{"formula": "Nb4WGe3", "sg": "I4/mcm, No. 140", "case": "(1 0 1) face, 11.4 Å thick", "xc": "PET-OMat-S (machine-learned potential)", "surface energy per unit area [J/m2]": 1.8}
{"formula": "Ca3La4", "sg": "I4/mmm, No. 139", "case": "(1 0 1) face, 3.7 Å thick", "xc": "r2SCAN+D3(BJ)+SOC", "remark": "doubtful: it includes the strain energy of another functional's geometry", "surface energy per unit area [J/m2]": 0.8}
{"formula": "ordered Ba0.5Ca0.5CuSi", "sg": "P-3m1, No. 164", "case": "(11-20) face, 6.1 Å thick", "xc": "LDA", "remark": "doubtful: it includes the strain energy of another functional's geometry", "surface energy per unit area [J/m2]": 1.1}
{"formula": "ScV2", "sg": "I4/mmm", "case": "(110) surface, 9.0 Å film", "xc": "PET-MAD-S 1.6 (machine-learned potential)", "surface energy per unit area [J/m2]": 2.1}
{"formula": "Ti3Ru2Sn3", "sg": "P-62m", "case": "(10-10) surface, 18.8 Å film", "xc": "MACE-MPA-0 (machine-learned potential)", "surface energy per unit area [J/m2]": 1.6}
{"formula": "Au5Zn4Ge", "sg": "P4/mmm, No. 123", "case": "(1 0 1) face, 9.4 Å thick", "xc": "PBEsol", "surface energy per unit area [J/m2]": 1.1}
{"formula": "LaAu2In2", "sg": "I4/mmm", "case": "(100) surface, 4.4 Å film", "xc": "vdW-DF2", "remark": "doubtful: it includes the strain energy of another functional's geometry", "surface energy per unit area [J/m2]": 0.5}
{"formula": "YCu4", "sg": "I4/mmm", "case": "(001) surface, 6.7 Å film", "xc": "HISS", "remark": "doubtful: it includes the strain energy of another functional's geometry", "surface energy per unit area [J/m2]": 1.2}
{"formula": "YbAl2Si2", "sg": "P-3m1, No. 164", "case": "(11-20) face, 16.5 Å thick", "xc": "PBEsol", "surface energy per unit area [J/m2]": 1.2}
{"formula": "RuIr4", "sg": "I4/m, No. 87", "case": "(1 1 0) face, 8.5 Å thick", "xc": "PBEsol", "surface energy per unit area [J/m2]": 3.7}
{"formula": "CuAsSe", "sg": "Pnma", "case": "(100) surface, 11.6 Å film", "xc": "PBEsol", "surface energy per unit area [J/m2]": 0.4}
{"formula": "TiWCu", "sg": "P4/nmm", "case": "(100) surface, 4.7 Å film", "xc": "vdW-DF", "remark": "doubtful: it includes the strain energy of another functional's geometry", "surface energy per unit area [J/m2]": 2.7}
{"formula": "PbAl2TiO6", "sg": "C2/c, No. 15", "case": "(0 0 1) face, 5.5 Å thick", "xc": "vdW-DF-C09", "remark": "doubtful: it includes the strain energy of another functional's geometry", "surface energy per unit area [J/m2]": 1.1}
{"formula": "ScInZnSe3", "sg": "P2_1/m, No. 11", "case": "(0 1 0) face, 3.9 Å thick", "xc": "HSE06", "remark": "doubtful: it includes the strain energy of another functional's geometry", "surface energy per unit area [J/m2]": 0.3}
{"formula": "CaPdSeO6", "sg": "P312, No. 149", "case": "(11-20) face, 7.5 Å thick", "xc": "HISS", "remark": "doubtful: it includes the strain energy of another functional's geometry", "surface energy per unit area [J/m2]": 1.5}
{"formula": "Pb8Te", "sg": "I4/mmm", "case": "(001) surface, 7.5 Å film", "xc": "HSE06", "remark": "doubtful: it includes the strain energy of another functional's geometry", "surface energy per unit area [J/m2]": 0.3}
{"formula": "InAlBSb3", "sg": "Cm, No. 8", "case": "(0 1 0) face, 8.3 Å thick", "xc": "LDA", "remark": "doubtful: it includes the strain energy of another functional's geometry", "surface energy per unit area [J/m2]": 0.6}
{"formula": "Ti3Sb", "sg": "Pm-3m, No. 221", "case": "(1 1 1) face, 11.8 Å thick", "xc": "PET-OMat-S (machine-learned potential)", "surface energy per unit area [J/m2]": 1.2}
{"formula": "Ir8Rh2Co", "sg": "C2/m, No. 12", "case": "(1 0 0) face, 13.2 Å thick", "xc": "PET-OMat-S (machine-learned potential)", "surface energy per unit area [J/m2]": 2.7}
{"formula": "HfCu2In", "sg": "Fm-3m", "case": "(110) surface, 8.9 Å film", "xc": "WC", "remark": "doubtful: it includes the strain energy of another functional's geometry", "surface energy per unit area [J/m2]": 1.8}
{"formula": "Cs2Cd2SnTe4", "sg": "C2/m, No. 12", "case": "(0 1 0) face, 4.6 Å thick", "xc": "HSE06", "surface energy per unit area [J/m2]": 0.2}
{"formula": "Pt2AgGa2", "sg": "P4/mbm, No. 127", "case": "(1 0 0) face, 3.7 Å thick", "xc": "PET-MAD-S 1.6 (machine-learned potential)", "surface energy per unit area [J/m2]": 1.5}
{"formula": "Sc2Pd2Ga", "sg": "Immm", "case": "(100) surface, 8.5 Å film", "xc": "BEEF-vdW", "remark": "doubtful: it includes the strain energy of another functional's geometry", "surface energy per unit area [J/m2]": 1.4}
{"formula": "Rb2PdO2", "sg": "Immm", "case": "(010) surface, 6.1 Å film", "xc": "r2SCAN+D3(BJ)-ATM", "surface energy per unit area [J/m2]": 0.7}